First-principles data

DFT (PBEsol) gives monoclinic Au-Ag compound Au₃Ag₅ in Pm (-1% uniaxial strain along [100]) a V/N of 17 A^3/atom.

DFT (PBE) predicts that orthorhombic Zr₃N₂O₃ in Cmcm has a maximum first-shell O–neighbour separation r_max of 2.343 angstrom.

DFT (PBEsol) gives cubic Ta-Zn compound TaZn₂ in Fd3̄m (on the lattice of MgZn2) a density of states within about 0.2 eV of the Fermi energy of 0.464 states/eV per atom.

DFT (LDA) gives TaCo in Pm-3m a density of states within about 0.4 eV of the Fermi energy of 1.415 states/eV per atom and a maximum local spin moment of 0.255 μB.

MACE-MPA-0 (machine-learned potential) gives rhombohedral Ga₅SbP₂As₄ in R3 (remark: without LO-TO splitting) a top zone-centre optical mode of 320 cm^-1.

PET-OMat-S+D3(BJ) (machine-learned potential) gives BiSbSe3 in R3m (remark: without LO-TO splitting) a top zone-centre optical mode of 196 cm^-1.

DFT (PBE) gives tetragonal CoNi₄Si₁₀ (cobalt nickel silicide) in I4/mmm (+0.5% biaxial strain in the (001) plane) a V/N of 13 A^3/atom.

hybrid DFT (HSE06) gives a 2D sheet of GeBi₂SeTe₃ (remark: doubtful) an electron affinity of 4.8 eV.

DFT (r2SCAN) gives tetragonal TiNb₃CN₃ in P4/mmm (+1% biaxial strain in the (001) plane) (remark: doubtful) a strain energy of 3.744 meV/atom.

PET-OMat-S (machine-learned potential) predicts that orthorhombic Cd₂Sn₂S₃Te in Pmmm has a ΔH_f of -0.4 eV atom⁻¹.

RPBE gives tetragonal In₂NP in P4̄m2 a lowest optical phonon frequency at Γ (imaginary shown as negative) of 81.31 cm^-1.

DFT (PBE) predicts that tetragonal Zn₆Cu₂CO in P4/mmm (on the lattice of Mn6Cu2CO) has a mean nearest-neighbour distance of 2.097 angstrom and a ⟨d⟩ from the Zn site to its 2 NNs of 1.963 angstrom.